The Mn-Sc pair (Mn_Ga–Sc_Ga) in gallium nitride (GaN) (charge +2, spin 1, about Cs symmetry, nucleus: Ga with 4 N at 1.92 to 2.04 Å, 3.2 Å from the atom with the most spin, mean of 2 alike) was studied in DD-PBE0 on HSE06 geometries, where its CQ(⁶⁹Ga) equals 28.3 MHz and its Voronoi atomic spin population ρ equals 0.008 electrons.